Simulation summary

The etch step (*Ge)(*Si)(*SiCl)GeCl + H(g) → (*Ge)(*Si)GeHCl + *SiCl• (H• breaking the Ge-Si dimer bond, from the Ge side) on Si0.5Ge0.5(100)(2×1) with two Cl per dimer (one on each atom) (at a site with one Ge that starts bonded to Cl at 2.16, Si at 2.41, Si at 2.47 and Ge at 2.44 Å, whose 2.47 Å bond breaks, 1.22 nm² cell) was studied in r2SCAN+rVV10 (remark: one random arrangement of the alloy), where its length of the new Ge-H bond in the product equals 1.53 Å.